DFT results

Within DFT (PBE), the (010) surface of VNbS4 [Cmmm] (16.6 Å film) is found to have a density of states within about 0.2 eV of the Fermi level of 0.612 states/eV per atom. The (110) facet of orthorhombic PbAuNa [Fmmm] (film 4.9 angstroms in thickness) was studied in DFT (PBEsol), where its density of states within about 0.2 eV of the Fermi level equals 0.552 states/eV per atom. Within WC, orthorhombic PdFe₃ [Cmmm] is found to have a density of states within about 0.2 eV of the Fermi level of 0.792 states/eV per atom, a mean Fermi velocity of 3.615 10⁵ m/s, a spin polarisation near the Fermi level of -57.09 % and a largest spin moment on one atom of 2.789 μB. The (110) surface of V [Im-3m] (6.3 Å film) was studied in r2SCAN meta-GGA, where its density of states within about 0.2 eV of the Fermi level equals 1.507 states/eV per atom. Within r2SCAN meta-GGA, the (010) surface of Zr2Ti2NbN5 [Immm] (6.6 Å film) is found to have a density of states within about 0.2 eV of the Fermi level of 0.349 states/eV per atom. rhombohedral CuAl [R-3m] was studied in DFT-LDA, where its density of states within about 0.2 eV of the Fermi level equals 0.305 states/eV per atom and its mean Fermi velocity equals 9.787 10⁵ m/s. A nanosheet of monoclinic ReMoWS₆ [Cm] (number of layers: 2) was studied in rev-vdW-DF2, where its density of states within about 0.2 eV of the Fermi level equals 0.499 states/eV per atom. Within PBE+D3(BJ), a nanosheet of monoclinic SbVSe₄ [P2/m] (1 layer thick) is found to have a density of states within about 0.2 eV of the Fermi level of 0.622 states/eV per atom.